Calculated properties

When the (1 0 0) face of ZrAsS (Immm) (5.4 Å thin film) is calculated with r2SCAN+SOC, the work function is 3.5 eV.
We ran DFT (PBEsol) on the (11-20) face of Sn2V4Nb3 (P-3m1) (9.0 Å thin film) and found that its work function is 4.3 eV.
When the (1 1 0) face of In5Y4Sr (P4/mmm) (10.6 Å thin film) is calculated with HISS, the work function is 3.5 eV.
When the (1 1 0) face of InRh2Y3 (P4/mmm) (7.2 Å thin film) is calculated with DFT (r2SCAN), the work function is 3.5 eV.
We ran optB86b-vdW on a thin film exposing the (110) face of MnMoV2 (ca. 8 Å thick, outermost manganese exchanged for hafnium) and found that its work function is 4.6 eV.
When a sheet of Pd5SnTe2 (I4/mmm) (1 layer) is calculated with r2SCAN+D3(BJ)-ATM+SOC (remark: doubtful), the work function is 4.5 eV.
We ran HSE03+SOC on the (1 0 0) face of Al2Pt2Ba (P4/nmm) (4.4 Å thin film) and found that its work function is 3.0 eV.
When the (11-20) face of HgP2 (Cm) (10.0 Å thin film) is calculated with hybrid DFT (HSE06) (remark: doubtful), the work function is 4.5 eV.
When the (0 0 1) face of Pd2MgAs (Cmcm) (10.8 Å thin film) is calculated with DFT (PBEsol), the work function is 4.2 eV.
We ran hybrid DFT (HSE06) on a (010) film of RuCuO4 (about 9 Å thick ({100} on the underlying tetragonal axes), with S for the outermost O) and found that its work function is 6.3 eV.
We ran DFT (PBEsol) on the (110) surface of Au5Ag4Zn4 (I4/m) (14.2 Å film) and found that its work function is 4.1 eV.
We ran HISS on the (1 1 0) face of CuZr4Mg (P4/mmm) (8.8 Å thin film) and found that its work function is 3.5 eV.
We ran DFT (r2SCAN) on the (110) surface of TiFeCoGa (F-43m) (8.1 Å film) (remark: doubtful) and found that its work function is 4.6 eV.
We ran DFT (r2SCAN) on the (11-20) face of AlTi4SiC2 (P-6m2) (4.5 Å thin film) and found that its work function is 3.5 eV.
We ran DFT (LDA) on the (1 0 1) face of Ga5PdRh4 (P4/mmm) (11.6 Å thin film) and found that its work function is 4.2 eV.
We ran DFT (PBEsol) on the (10-11) face of Ni6Fe (R-3) (4.1 Å thin film) and found that its work function is 4.7 eV.
We ran mBEEF on the (0 0 1) face of WTa2 (I4/mmm) (19.5 Å thin film) and found that its work function is 4.0 eV.
We ran DFT (r2SCAN) on the (0 0 1) face of Al8Rh (I4/mmm) (7.9 Å thin film) and found that its work function is 4.4 eV.
We ran DFT (PBEsol) on the (10-10) face of Ag3Y3Si2Ge (P-62m) (12.1 Å thin film) and found that its work function is 3.0 eV.
We ran DFT (PBEsol) on a thin film exposing the (110) face of Al2NiIr2Ru3 (ca. 8 Å thick, in the ordered crystal's own setting, outermost Al sites occupied by Ti) and found that its work function is 4.9 eV.
When the (1 1 0) face of PtRhW (I4mm) (7.8 Å thin film) is calculated with DFT (r2SCAN), the work function is 5.0 eV.
When the (1 1 0) face of CuMoZr2 (P4/mmm) (7.1 Å thin film) is calculated with DFT (LDA), the work function is 4.0 eV.
We ran DFT (PBEsol) on Sn_{Sb} in a sheet of SbSe2 (on 1 of 12 sublattice sites) and found that its work function is 5.3 eV.
When the (10-10) face of AlZnNi4Zr2 (P-3m1) (10.5 Å thin film) is calculated with hybrid DFT (HSE06), the work function is 3.6 eV.
When the (11-20) face of RuSrGe3 (P6_3/mmc) (12.3 Å thin film) is calculated with hybrid DFT (HSE06), the work function is 4.1 eV.
We ran DFT (PBEsol) on the (001) surface of CoS2 (Pa-3) (8.1 Å film) and found that its work function is 4.9 eV.
When the (0 1 0) face of Sc2SbBi (Pbcm) (10.8 Å thin film) is calculated with DFT (LDA), the work function is 4.9 eV.
We ran AM05 on the (1 1 0) face of Cu3NiPt (Imm2) (6.3 Å thin film) and found that its work function is 5.0 eV.
We ran r2SCAN+SOC on the (1 1 0) face of AgBa5 (P4/mmm) (8.8 Å thin film) and found that its work function is 2.3 eV.
When the (100) surface of Ni8SnAs2 (P-1) (8.2 Å film) is calculated with r2SCAN+rVV10, the work function is 4.8 eV.
When the (100) surface of CoNiGe (Pmc21) (9.4 Å film) is calculated with HISS (remark: doubtful), the work function is 4.8 eV.
We ran hybrid DFT (HSE06) on the (1 0 1) face of U2SbN2 (I4/mmm) (3.6 Å thin film) and found that its work function is 2.9 eV.